Simulation summary

entrance-channel complex of the gas-phase abstraction Ta(N(CH3)2)5 + CH3 ⟶ Ta(CH3NCH2)(N(CH3)2)4 + CH4, total electron spin 1/2; ωB97X-D3(BJ); length of the C–H bond that is cleaved in the reaction 1.10 Å; C-H Mayer bond order (bond broken by the reaction) 0.95; r(C–H) for the bond made in the reaction 2.78 Å; MBO of the C–H bond that forms in the reaction 0.00
the reactant complex of the gas-phase abstraction Ti(CH3CH(CH3)O)4 + H → Ti(CH3CH(CH2)O)(CH3CH(CH3)O)3 + H2, doublet; ωB97X-D3(BJ); length of the C–H bond that is cleaved in the reaction 1.10 Å; C-H Mayer bond order (bond broken by the reaction) 0.97; H–H distance (bond formed in the reaction) 2.98 Å; bond order (Mayer) of the H-H bond created by the reaction 0.00
gas-phase Rh(Me-amd)(CO)2 + F -> Rh(CH3NC(CH2)NCH3)(CO)2 + HF, Me-amd: N,N'-dimethylacetamidinate; ωB97X-D3(BJ); bond length r(C–H) (reactant 1, reacting bond) 1.10 Å; Mayer bond order of the first reactant's reacting carbon–hydrogen bond 0.94; net charge on the Rh atom in reactant 1 by Hirshfeld partitioning 0.22 e; q(C) at the reaction center of reactant 1 (Hirshfeld) -0.10 e
the transition state of the gas-phase abstraction Ti(CH3CH(CH3)O)4 + OH → Ti(CH3CH(CH2)O)(CH3CH(CH3)O)3 + H2O, doublet path; ωB97X-D3(BJ); r(C–H) for the bond being broken 1.22 Å; Mayer bond index of the breaking C···H bond 0.67; interatomic distance R(O-H) of the incipient bond 1.31 Å; MBO(O···H) for the bond being formed 0.39